We ran DFT (PBEsol) on an Ag(As) (q = 0) center (site 2 of 2) in Ba8AgAs5 (I-4) (28-atom simulation cell) (remark: doubtful: the moment doesn't fit the electron count, so bands are partly filled on this k-mesh) and found that its net μ_spin per cell is 1.768 μB and its maximum local spin moment is 0.115 μB.
We ran DFT (PBEsol) on a N(O) center in VOF2 (Pnn2) (1 of 8 replaced) and found that its net μ_spin per cell is 7 μB and its maximum local spin moment is 0.780 μB.
When a Si(Sb) center in Rb3Na2AuSb2 (R-3m) (1 of 8 replaced) is calculated with mBEEF, the net μ_spin per cell is 1 μB and the maximum local spin moment is 0.170 μB.
When a Si(O) center in delafossite YCuO2 (R-3m) (1 of 14 replaced) is calculated with BEEF-vdW, the net μ_spin per cell is 2 μB and the maximum local spin moment is 0.399 μB.
We ran DFT-LDA on a V(I) (q = 0) center (next to 6 Sr) in SrCaNI (P-6m2) (32-atom simulation cell) (remark: doubtful: the moment doesn't fit the electron count, so bands are partly filled on this k-mesh) and found that its net μ_spin per cell is 0.556 μB and its maximum local spin moment is 0.007 μB.
We ran LDA+U on a neutral H vacancy (site 2 of 4) in H4MnPO5F (P-1) (24-atom cell) and found that its net μ_spin per cell is 9 μB and its maximum local spin moment is 4.654 μB.
When a Hf(Ta) center in wolframite-type ScTaO4 (1 of 4 replaced) is calculated with DFT (PBEsol), the net μ_spin per cell is 0.996 μB and the maximum local spin moment is 0.115 μB.
We ran r2SCAN meta-GGA on a Be(Si) center in ringwoodite (Mg2SiO4) (1 of 4 replaced) and found that its net μ_spin per cell is 2 μB and its maximum local spin moment is 0.365 μB.
When S substituting for O in H4CrO2Cl2 (C2/m) (1 in 6) is calculated with SCAN+rVV10 (remark: not the ground state), the net μ_spin per cell is 12 μB and the maximum local spin moment is 3.716 μB.
We ran HSE06 hybrid DFT on Bi substituting for Se in KLi2SbSe4 (I-42m) (1 in 16) (remark: doubtful) and found that its net μ_spin per cell is 0.000 μB and its maximum local spin moment is 0.000 μB.
We ran r2SCAN+rVV10 on a K(Ba) center (5-fold site) in Ba2OFAt (C2/m) (1 of 12 replaced) and found that its net μ_spin per cell is 1 μB and its maximum local spin moment is 0.492 μB.
When a N(O) center (next to 2 Cd, 1 Ga and 1 In) in CdInGaO4 (Cm) (1 of 16 replaced) is calculated with DFT-LDA, the net μ_spin per cell is 1.025 μB and the maximum local spin moment is 0.579 μB.
We ran PBEsol+D3(BJ) on a Ga(Se) (q = 0) center (site 6 of 7) in Ga7AlSe7S (P3m1) (48-atom simulation cell) (remark: doubtful) and found that its net μ_spin per cell is 0.104 μB and its maximum local spin moment is 0.012 μB.
We ran rVV10 on a Sb(S) center (site 3 of 3) in WMoS3Se (Pmc2_1) (1 of 12 replaced) (remark: doubtful: the moment doesn't fit the electron count, so bands are partly filled on this k-mesh) and found that its net μ_spin per cell is 0.618 μB and its maximum local spin moment is 0.094 μB.
When a Sn(Sc) center in ScSCl (Pmmn) (1 of 8 replaced) is calculated with r2SCAN+D3(BJ), the net μ_spin per cell is 0.997 μB and the maximum local spin moment is 0.260 μB.
We ran rVV10 on a Cr(Ge) center in Ge2As2Te5 (P-3m1) (1 of 8 replaced) (remark: doubtful: the moment doesn't fit the electron count, so bands are partly filled on this k-mesh) and found that its net μ_spin per cell is 3.762 μB and its maximum local spin moment is 3.303 μB.
We ran r2SCAN+rVV10 on a Mo(V) center in Ca2VN3 (Cmc2_1) (1 of 6 replaced) and found that its net μ_spin per cell is 1 μB and its maximum local spin moment is 0.314 μB.
We ran r2SCAN meta-GGA on an As(Mo) center (site 2 of 2) in Zn3Mo2O9 (P2_1/m) (1 of 4 replaced) and found that its net μ_spin per cell is 1 μB and its maximum local spin moment is 0.179 μB.
When a Co(Ag) center in chalcopyrite AgGaSe2 (1 of 8 replaced) is calculated with r2SCAN meta-GGA, the net μ_spin per cell is 2.074 μB and the maximum local spin moment is 2.022 μB.
We ran r2SCAN+rVV10 on a S(P) center in a sheet of CrPO5 (1 of 4 replaced) and found that its net μ_spin per cell is 5 μB and its maximum local spin moment is 1.062 μB.
We ran r2SCAN meta-GGA on a neutral Cd interstitial in Cd2OS (Pnma) (32-atom cell) and found that its net μ_spin per cell is 0.000 μB and its maximum local spin moment is 0.000 μB.
We ran HSE12 on a V(Ru) (q = 0) center in Ca2MgRuO6 (C2/m) (40-atom simulation cell) and found that its net μ_spin per cell is 0.000 μB and its maximum local spin moment is 1.245 μB.
We ran r2SCAN+rVV10 on a neutral O vacancy (4-fold site) in MgCoCuO4 (Imma) (28-atom cell) and found that its net μ_spin per cell is 8 μB and its maximum local spin moment is 1.511 μB.
We ran r2SCAN meta-GGA on a F(i) (q = 0) center in CdFe2O4 (I4_1/amd) (28-atom simulation cell) and found that its net μ_spin per cell is 1 μB and its maximum local spin moment is 3.972 μB.